Calculated properties

crystal & space group & case & functional & remark & result \\
\hline
SiBr$_{3}$Cl/HfSi(210) (Si termination, lattice parameters b < c < a) & - & - & optB88-vdW//rev-vdW-DF2 & the same calculation in rev-vdW-DF2 missed its lab check on binding energies & harmonic free energy of adsorption at 10 Pa (200 °C) 0.33 eV; harmonic free energy of adsorption at 10 Pa (300 °C) 0.59 eV; harmonic free energy of adsorption at 10 Pa (400 °C) 0.84 eV \\
a-InGaZnO$_{4}$ (6.9 OH/nm²) & - & C atom (in C12H29N3Ta; bonded to 2 H, N and C; one of 4 alike) of the adsorbed product of the step O-H* + Ta(NtBu)(NEt2)3 → O-Ta(NtBu)(NEt2)2* + HNEt2, adsorbed at a surface density of 0.86 × 10¹⁴ per cm² & PBEsol ΔSCF on r2SCAN+rVV10 geometries & its lab check passed, but had no case like this; one small patch, and a learned potential made the glass; the surface is metastable, as it has a lower form; the product may have lower forms & core-level C 1s binding energy (from the vacuum level of the adsorbate-free surface, calibrated to one measured line) 290.20 eV \\
reaction Ir(EtCp)(cod)* + O* → Ir(EtCp)* + cyclo[CH(O)CH2CH2CHCHCH2CH2CH]* on Ir(100) & - & cod: 1,5-cyclooctadiene & optB88-vdW//rev-vdW-DF2 & the same calculation in rev-vdW-DF2 missed its lab check; the path may rise further; only an estimate, as no saddle converged & activation barrier from the separately adsorbed reactants 0.64 eV \\
hydroxylated α-Al2O3(0001), with 15.3 bridging OH per nm² & - & those unreacted O-H bonds that were held in place (16 per cell) around the step O-H* + O-Hf(OH)3* → (O)2Hf(OH)2* + H2O (earlier: HfCl4 binds at O-H and loses Cl as HCl, then H2O replaces the grafted group's Cl with OH, releasing HCl (three times)), 1.4 nm² cell & finite-field PBEsol & not checked against measurements; the product may have lower forms; each bond is taken as a local mode & summed infrared intensity of their stretches (after the step, field normal to the surface) 104 km/mol \\
CuAl$_{2}$ (copper dialuminide) & I4/mcm & freestanding (110) thin film (t = 0.57 nm), 5-layer slab, Al-terminated on both sides, outermost Al–Al interlayer spacing 1.35 Å before relaxation, ordered H adlayer on the top surface at 4.9 atoms/nm², transport along [1-1-1] at 300 K & RPBE on rescaled r2SCAN geometries & not checked against measurements & ratio to the clean film's ballistic conductance (along the same crystal direction) 0.889 \\
HfZrO$_{4}$ (HZO) & Pc & $\mathrm{Al_{Zr}}$-$\mathrm{La_{Zr}}$ associate, polar orthorhombic phase, Hf and Zr in alternate (001) planes, charge -1, spin 1/2, about C1 symmetry, nucleus: Hf with 7 O at 2.05 to 2.21 Å, 2.21 Å from the atom with the most spin & PBEsol on HSE06 geometries & this charge is never the stable one; the isotropic part lacks core polarization & isotropic ¹⁷⁷Hf hyperfine coupling a -17.4 MHz; axial ¹⁷⁷Hf hyperfine coupling b (A∥ = a + 2b) -0.52 MHz \\
BAs (boron arsenide) & F-43m & isotropic in-plane tensile strain, (111) orientation, out-of-plane lattice spacing optimized & r²SCAN & - & mean in-plane true stress (at 24% biaxial strain) 26.9 GPa \\
Ni$_{2}$Si (dinickel silicide) & Pnma & vacancy-assisted Ge migration, at a Ni lattice site with a paired Ni vacancy, cell axes ordered b < a < c & PBEsol on r2SCAN geometries & the same calculation in r2SCAN missed its lab check & activation energy of diffusion at a fixed vacancy concentration 0.89 eV \\